DFT results

According to r2SCAN+rVV10, the band of the wag of GeH2 bonded to two Ge (one mode per cell) at the reacting site after the step Ge2H6(g) → Ge2H5* + H* (at neighbouring atoms of two dimers in one row (bare Si and bare Ge)) on clean 2×1-reconstructed Si(001) surface (lateral cell size 2.4 nm²) (remark: the product may have lower forms) has a harmonic frequency of 593 cm-1 and a harmonic vibrational frequency upon H-to-D isotopic substitution of 425 cm-1.
At the r2SCAN+rVV10 level, the 180° polarization domain wall on the (010) plane of orthorhombic Hf₀.₉₆₄Si₀.₀₃₆O₂ (space group No. 29, Pca2_1) (tetragonal distortion pattern reversed across the wall, polar layers aligned, Pbca-like at the wall, single random configuration of 168 sites) (remark: not checked against measurements) shows a mean areal barrier for coherent one-step wall motion, with oxygen staying within its cation tetrahedron of 521 mJ/m².